DFT results

formula; symmetry; method; remark; ΔH_f [eV/atom]
PbSbO2Cl; Cmcm; BEEF-vdW; -; -1.4
K2Au2SeS; Pmc21; WC; doubtful: it includes the strain energy of another functional's geometry; -0.7
TiNbGa6; P4/mmm; r2SCAN+rVV10; -; -0.4
In3Ir2Ag; P4/mmm; MS-PBEl; -; 0.0
AgAlSeTe; I212121; r2SCAN+D4; doubtful: it includes the strain energy of another functional's geometry; -0.6
MgGa2SiP4; I-42m; DFT (LDA); doubtful: it includes the strain energy of another functional's geometry; -0.4
InCu3O2; R-3m; DFT-r2SCAN; -; -0.5
Pb4Ir2Pt2C3N; Fmmm; LAK; doubtful: it includes the strain energy of another functional's geometry; 0.6